Q: What does DFT-PBE give for the (1 0 0) face of CoFe<sub>4</sub> (C2/m) (10.4 Å thick film) (remark: doubtful)?
A: The electron work function is 4.55 eV.

Q: What does PBE+D3(BJ) give for the (11-20) surface of Mg2Sb3 (P-3m1) (4.8 Å film)?
A: The electron work function is 4.48 eV.

Q: What does DFT-PBE give for the (100) surface of Pt2Si (I4/mmm) (7.9 Å film)?
A: The electron work function is 5.27 eV.
Experiment gives Pt2Si (I4/mmm) a work function of 5.6 eV (approximate mid-value of reported values).

Q: What does DFT-PBEsol give for the (1 1 1) face of gold (Au) (9.4 Å thick film)?
A: The electron work function is 5.28 eV.
Measurements on it find a work function of 5.3 eV (single crystal, (111) face).

Q: What does DFT-r2SCAN give for a freestanding sheet of SSiSnTe<sub>3</sub> (remark: doubtful)?
A: The electron work function is 5.05 eV.

Task: estimate the DFT-PBEsol result for a neutral S vacancy in a sheet of TaS2 (36-atom cell).
Answer: electron work function 5.72 eV

Q: What does WC give for the (100) surface of tetragonal WSi2 (I4/mmm) (6.5 Å film)?
A: The electron work function is 5.00 eV.
Experimentally, WSi2 (I4/mmm) has a work function of 4.7 eV (300 K).

Q: What does DFT-PBE give for the (100) surface of CoNiSi2 (Pmn21) (9.5 Å film)?
A: The electron work function is 4.69 eV.

Q: What does DFT (LDA) give for the (1 0 1) face of As<sub>2</sub>CaCo<sub>2</sub> (I4/mmm) (11.0 Å thick film) (remark: doubtful)?
A: The electron work function is 4.80 eV.

Q: What does WC give for a (110) film of CdO (about 9 Å thick, with Ni for the outermost Cd)?
A: The electron work function is 5.13 eV.

Task: estimate the DFT-PBE result for the (10-11) face of hexagonal close-packed cadmium (7.1 Å thick film) (remark: doubtful: the cells may differ in a second way, such as a distortion that only some of them made, so their differences needn't come from the stated change).
Answer: electron work function 3.89 eV
Measurements on Cd (P63/mmc) find a work function of 4 eV (photoelectric).

Task: estimate the DFT-PBEsol result for the (11-20) surface of NiAs-type PtBi (P63/mmc) (4.4 Å film).
Answer: electron work function 3.61 eV

Task: estimate the DFT (LDA) result for the (001) surface of V2Cl (C222) (23.0 Å film).
Answer: electron work function 4.88 eV

Q: What does DFT-PBEsol give for the (1 0 0) face of AsLiN<sub>4</sub>NaP (I-4) (7.4 Å thick film)?
A: The electron work function is 5.86 eV.

Task: estimate the WC result for the (0001) face of hcp aluminum (P6<sub>3</sub>/mmc) (4.7 Å thick film).
Answer: electron work function 4.20 eV
Experimentally, Al (Fm-3m) has a work function of 4.28 eV (clean metal electrode).

Q: What does DFT-PBE give for the (100) surface of TaW (Cmmm) (9.6 Å film)?
A: The electron work function is 3.99 eV.